First-principles data

Crystal, Symmetry, Case, Method, Remark, Calculated electronic band gap [eV], expt.
MgZnCd4O6, Cm, -, HSE03, -, 1.55, -
ordered AgAl0.5Ga0.5AsI, C2, "(100) slab, film thickness 12.3 Å", HSE06@PBE, -, 1.60, -
CdO (cadmium oxide), P42/mnm, -, r²SCAN, -, 0.17, CdO (phase not stated): band gap 0.84 eV (indirect)
GeBiSbTe4, R3m, "isolated sheet, 1L", HSE06, -, 0.60, "bulk GeBiSbTe4 (trigonal, R-3m): band gap 0.2 eV"
rock-salt lead selenide, -, "(110) slab, film thickness 8.8 Å", PBE, -, 1.15, "bulk PbSe (cubic, Fm-3m): band gap 0.27 eV (300 K)"
GaP (gallium phosphide), -, "(110) slab, film thickness 15.6 Å", r²SCAN+rVV10, -, 1.33, GaP (F-43m): band gap 2.2 eV (p-type)
ullmannite-type PdSbS, -, "(001) slab, film thickness 12.5 Å", PBE, doubtful: the gap is so narrow that the bands may be crossed or inverted, 0.05, -
Ge2TeSe, Pm, -, PBE, -, 0.17, -